[DFT-r2SCAN] In2CuAgS4 [No. 121], shear strain of +3.38% between the [001] and [110] directions: median energy of optical transitions = 4.536 eV, strain energy = 2.370 meV per atom, τ_shear = 0.986 GPa
[PET-OMAD-S (machine-learned potential)] PbCdRb2Te4 [No. 121]: min. optical phonon freq. at Γ (imag. as negative) = 27.07 cm⁻¹
[DFT (LDA)] Cd6Mg2S7Se [No. 156] (remark: doubtful: it includes the strain energy of another functional's geometry): ΔH_f = -0.85 eV/atom
[DFT-r2SCAN] FePd7 [Fm-3m], +0.75% biaxial strain in the (110) plane: theoretical VBM–CBM gap = 0.00 eV
[PBEsol+DMFT] Al5Mn2Sc [No. 139], ε_biax = +0.8% in the (001) plane: max. long-lived d moment (PM state) = 2.674 Bohr magnetons, largest instantaneous d-electron local moment = 3.048 Bohr magnetons
[Stillinger-Weber (force field)] Hg6S2SeTe3 [No. 156]: volume = 29.6 A^3/atom
[DFT-r2SCAN] Co2RuTa [No. 139], ε_biax = +1.6% in the (001) plane: volume = 13.0 A^3/atom
[DFT-r2SCAN] Ga5IrU [No. 123], uniaxial strain ε = +1% along [100]: min. optical phonon freq. at Γ (imag. as negative) = 98.60 cm⁻¹
[MACE-MPA-0 (machine-learned potential)] PtBaTeO6 [No. 149]: min. optical phonon freq. at Γ (imag. as negative) = 85.93 cm⁻¹
[rMS-RPBEl] Sc6CuTeSe [P-62m] (remark: doubtful: it includes the strain energy of another functional's geometry): ΔE vs. P-6 order = 2.510 meV per atom
[HSE06+BSE] AlAsO4 [No. 20], ε_biax = -2% in the (001) plane: E_b^exc of the direct-exciton ground state = 1.712 eV, n_BSE(589 nm) = 1.635; vs observed: unstrained AlAsO4 (trigonal, P3121): refractive index = 1.596 (at 589.6 nm)
[revTPSS] BiInAu3Ni [No. 156]: theoretical VBM–CBM gap = 0.00 eV